DFT results

| Crystal | Symmetry | System | Theory | Remark | Result |
|---|---|---|---|---|---|
| SrReF₆ | Fm3̄m | (0 0 1)-oriented surface, 13.0-Å-thick slab | r2SCAN+rVV10 | doubtful: it includes the strain energy of another functional's geometry | γ_surf 0.35 J/m2 |
| ScTi₂InC | P2/m | Mg at the Sc position (Mg_Sc), substitution level 1/6 | DFT-HSE06 | - | density of states within about 0.4 eV of the Fermi energy 0.461 states/eV per atom |
| Ca₅Ge₃H | I4/mcm | neutral vacancy on the Ge sublattice (V_Ge) (9-fold site), 36-atom cell, chemical potentials of the pure elements | DFT-r2SCAN | - | formation energy E_f 1.28 eV |
| ScTi₃ | Cmcm | - | r2SCAN+rVV10 | doubtful: it includes the strain energy of another functional's geometry | formation energy from the elements 0.06 eV atom⁻¹ |
| MnFe2Ni | I4/mmm | - | PET-OMat-S (machine-learned potential) | - | single-crystal elastic constant C44 120.2 GPa; ν (Hill average) 0.276; aggregate compressional wave velocity VP 5.730 km/s; vt (polycrystal) 3.190 km/s; Debye temperature ΘD from the average sound velocity 470.9 K |
| TiRuCoAl | F4̄3m | (1 1 0)-oriented surface, 6.3-Å-thick slab | DFT-r2SCAN | - | work function Φ 4.51 eV |
| Mo₄C₃ | R3m | (112̄0)-oriented surface, 4.5-Å-thick slab | SevenNet-0 (machine-learned potential) | - | γ_surf 2.38 J/m2 |
| Au₃InSbBi | P2₁/m | (0 1 0)-oriented surface, 4.1-Å-thick slab | DFT-HSE06 | - | calculated bandgap energy 0.00 eV |
| HfCuGe₂ | P4/nmm | (1 0 0)-oriented surface, 5.6-Å-thick slab | HISS+SOC | - | work function Φ 4.44 eV |
| NbMo₂Se₂Te₄ | P3m1 | I at the Te position (I_Te) (site 3 of 4), substitution level 1/16 | DFT-r2SCAN | doubtful: the cells may differ in a second way, such as a distortion that only some of them made, so their differences needn't come from the stated change | density of states within about 0.4 eV of the Fermi energy 0.401 states/eV per atom |
| L12 TiIr3 | Pm-3m | - | PBEsol+DMFT | - | calculated bandgap energy 0.00 eV |
| ScAl₃N₄ | Amm2 | - | OFR2 | - | calculated width of the largest electronic gap close to EF 2.995 eV; calculated HOMO-LUMO energy gap ΔEHL 2.995 eV |